Computed values

ordered CuIn0.5Ga0.5Se2 in I-42m, no. 121 was studied in optB88-vdW, where its computed band gap equals 0.0 eV.
Within HSEsol, Fe2Co3Ge in P-3m1 is found to have a computed band gap of 0.0 eV.
KAlO2 in P-3m1, no. 164 was studied in MS2, where its computed band gap equals 5.1 eV.
HfRhPdAg in Pmmm, no. 47 was studied in HSE06, where its computed band gap equals 0.0 eV.
TaCo2Ga in Fm-3m (-3.6% biaxial strain in the (001) plane) was studied in r2SCAN, where its computed band gap equals 0.0 eV.
Within GAM, Cd2HgBe2S5 in R3m, no. 160 is found to have a computed band gap of 1.4 eV.
Ca2Co4B4ON in Cmmm (+2.4% uniaxial strain along [100]) was studied in r2SCAN, where its computed band gap equals 0.0 eV.
ZrTi3C4 in Cmmm was studied in HSE03, where its computed band gap equals 0.0 eV.
ZrIr2Pd in P4/mmm, no. 123 (at the lattice parameters of ZrIr2Ni) was studied in r2SCAN, where its computed band gap equals 0.0 eV.
Within HSE06, HfPt5 in Cmmm, no. 65 is found to have a computed band gap of 0.0 eV.
K3BrI2 in P-3m1, no. 164 was studied in SCAN, where its computed band gap equals 4.3 eV.
ordered Co2Ge0.5Si0.5 in P4/mmm, no. 123 was studied in HSE06, where its computed band gap equals 0.0 eV.